vacuum-separated Hf₀.₅Zr₀.₅O₂ (111) slab containing 5 cation planes and constructed from the non-centrosymmetric orthorhombic structure (space group Pca2_1), polar axis c, Hf and Zr in alternate planes, with 1 × (O added as a peroxide) on each face per 45 Å² cell
functional: one-shot HSE06 on r2SCAN+rVV10 orbitals and geometries
remark: not checked against measurements; it may have no barrier to the lower form; only metastable
change in ionisation energy from the bare film (from the bulk band edge, mean of both faces): 0.14 eV

baddeleyite (ZrO₂), nitrogen atom occupying an oxygen lattice site paired with a carbon atom occupying an oxygen lattice site, charge 0, spin 1/2, on the O site with 4 Zr at a mean 2.21 Å and the O site with 3 Zr at a mean 2.09 Å, about C1 symmetry, nucleus: Zr with 6 O at 2.07 to 2.31 Å and 1 C at 2.41 Å, 3.69 Å from the atom with the most spin
functional: r2SCAN on HSE06 geometries
remark: this charge is never the stable one; the sign means little, as η is near 1
quadrupole coupling eQVzz/h of ⁹¹Zr: -34.3 MHz